DFT results

formula, symmetry, functional, conduction-band effective mass [m_0]
CsRbHOCl, "P1, triclinic", HISS, 0.45
InGaAl3As5, Imm2, PBEsol, 0.07
ZrTeSe₄, "C2/m, monoclinic", r²SCAN+D3(BJ), 0.16
MgTiRhAl, F-43m, LDA (VWN), 1.28